Simulation summary

Crystal  Space group  System  experiment  Functional  Remark  Result
Cr3Te2O10  P-1, no. 2  -  -  PBE+U  -  largest on-site spin moment 2.880 μ_B
Li2KInF6  Fm-3m, no. 225  -  -  r²SCAN  -  theoretical bandgap 5.18 eV
Bi8Te9  R-3m, no. 166  +2.25% [11-20] uniaxial strain, lateral dimensions fixed  -  PBE+D3(BJ)  -  average nearest-neighbor distance 3.103 Å; minimum first-shell distance around Bi 3.058 Å; first-shell Bi bond distance (max.) 3.276 Å
VZr  Pm-3m, no. 221  under uniaxial strain of +2.4% in the [001] direction  -  MACE-MPA-0 (machine-learned potential)  -  energy difference ΔE with respect to the unstrained lattice 2.889 meV per atom; uniaxial stress σ (positive in tension) 2.099 GPa
kyanite (Al2SiO5)  -  P = 3 GPa  Al2SiO5 (kyanite, P-1) at ambient pressure: band gap 9.4 eV (300 K, normal-incidence specular reflectance)  HSEsol  -  theoretical E_g^dir 7.915 eV
D022 NbAl3  I4/mmm  -  -  r²SCAN  without LO-TO splitting  highest Γ-point phonon frequency 367 cm^-1
W2GeSi3  Aem2  -  -  PET-OMAD-S (machine-learned potential)  -  mean atomic volume 13.8 Å^3/atom
fluorite-type SrCl2  -  -  -  RPBE  -  harmonic mean of the directional hole effective masses 1.201 m0
SnSi5C6  P3m1, no. 156  -3% (0001) biaxial strain  -  GGA-PBE  -  mean atomic volume 10.8 Å^3/atom
Y3Sc4InN8  Pm  -  -  MACE-MPA-0 (machine-learned potential)  -  lowest Γ-point phonon frequency excluding acoustic modes (imaginary reported as negative) 98.87 cm^-1
NaLi7O4  Cm, no. 8  +1% (010) biaxial strain  -  GGA-PBEsol  -  first-shell O bond distance (max.) 2.317 Å; relative change in the (010) interplanar spacing -0.539 %
SiGe  Imm2, no. 44  under uniaxial strain of -0.8% in the [100] direction  Si0.5Ge0.5 (alloy, amorphous): optical gap 1.43 eV (film, hydrogenated a-Si,Ge:H, about 50 at.% Ge, magnetron sputtered, Tauc plot)  GGA-PBEsol  -  theoretical bandgap 0.30 eV